DFT results

Compound, System, Functional, Remark, Quadrupole coupling C_Q of ⁶⁷Zn [MHz], Field-gradient asymmetry η
low-density amorphous InGaZnO4 (5.53 g/cm³), "Zn atom (neighbours O at 1.95 and 2.02 Å; H at 1.75 Å; nearest metal In at 2.54 Å; 1.55 Å from the defect) at an O vacancy holding one H (charge -1; as H on metal; the missing O was bonded to 2 In, 1 Ga and 1 Zn; nearest metals Zn at 1.6 Å, In at 2.0 Å, In at 2.7 Å, Ga at 3.3 Å and Zn at 3.4 Å)", HSE06 on r2SCAN geometries, "such values missed their lab check; a learned potential made the glass; metals trap two of the electrons, and in HSE06 such forms are almost never as stable as charge +1; includes a lasting rearrangement of the glass", 37.8, 0.28